DFT results

Calculations on Be$_{2}$HF$_{3}$ in C2, monoclinic with r²SCAN yield a hole mass (harmonic mean over directions) of 1.956 m_e, a highest zone-centre vibration of the computed cell of 2008 cm⁻¹ and an energy of mixing from BeH2 and BeF2 in the I-42d structure of 28.69 meV/atom.
Calculations on Pb4Sn2SeSTe4 in C2, no. 5 with r²SCAN (remark: doubtful) yield a hole mass (harmonic mean over directions) of 0.096 m_e.
With mBJ, we obtain for PbZnK$_{2}$O$_{4}$ in P2/m, monoclinic a hole mass (harmonic mean over directions) of 1.964 m_e.
Calculations on BiTeF in P3m1, trigonal with r2SCAN+rVV10 yield a hole mass (harmonic mean over directions) of 0.456 m_e.
With PBEsol, we obtain for RbLiCu2Br4 in I222 a hole mass (harmonic mean over directions) of 1.180 m_e, a shear modulus (Hill average) of 5.03 GPa, a Young's modulus (Hill average) of 13.12 GPa, a Poisson's ratio (Hill average) of 0.305 and a longitudinal speed of sound in a polycrystal of 2.136 km/s.
With AK13, we obtain for Li$_{2}$CsSb in Fm$\bar{3}$m, cubic a hole mass (harmonic mean over directions) of 0.390 m_e.
With AM05, we obtain for CdAg$_{2}$SiS$_{4}$ in Pmn2$_{1}$, orthorhombic a hole mass (harmonic mean over directions) of 0.911 m_e.
With mTASK, we obtain for BiYNa$_{2}$Te$_{2}$Se$_{2}$ in P2/m, monoclinic a hole mass (harmonic mean over directions) of 0.666 m_e.
With r²SCAN, we obtain for ScInB$_{2}$As$_{4}$ in I$\bar{4}$2m, tetragonal (remark: doubtful: the gap is so narrow that the bands may be inverted) a hole mass (harmonic mean over directions) of 0.661 m_e.
With r2SCAN+D3(BJ), we obtain for NbGaO$_{4}$ in Cmcm, orthorhombic a hole mass (harmonic mean over directions) of 1.348 m_e.
With PBEsol, we obtain for CdNaKSe$_{2}$ in I$\bar{4}$m2, tetragonal a hole mass (harmonic mean over directions) of 0.359 m_e, a shear modulus (Hill average) of 5.32 GPa, a Young's modulus (Hill average) of 14.75 GPa, an elastic constant C11 of 49.84 GPa and an elastic constant C12 of 10.64 GPa.
With PBEsol+D3(BJ), we obtain for Zn$_{4}$PbSe$_{5}$ in Imm2, orthorhombic (remark: doubtful) a hole mass (harmonic mean over directions) of 0.682 m_e.
With PBEsol, we obtain for Mg2Bi2S4IBr in Cm (remark: doubtful) a hole mass (harmonic mean over directions) of 0.800 m_e.
With r²SCAN, we obtain for Ba$_{2}$SiS$_{4}$ in P2$_{1}$/m, monoclinic (remark: doubtful) a hole mass (harmonic mean over directions) of 0.793 m_e.
Calculations on ordered InSe$_{0.75}$S$_{0.25}$ in Pm, monoclinic with MS-B86bl yield a hole mass (harmonic mean over directions) of 0.246 m_e.
With HSE06, we obtain for NbScPb$_{2}$O$_{6}$ in P4/mmm, tetragonal (remark: doubtful) a hole mass (harmonic mean over directions) of 0.465 m_e.